Simulation summary

Q: What does PBEsol give for the band of the antisymmetric N-C stretch of CH3 bonded to N (mixed with the rock of CH3 bonded to N; the lower in wavenumber of 2 such; one mode per cell) at the reacting site after the step O-H* + SiMe2(NMe2)2 → O-SiMe(NMe2)2* + CH4 on α-cristobalite SiO2(101) slab bearing 4.9 single silanols (≡Si-OH) per square nanometer of surface (1.6 nm² supercell) (remark: not checked against measurements; the product may have lower forms)?
A: The I_IR per cell (E ⊥ surface) is 3.3 km/mol.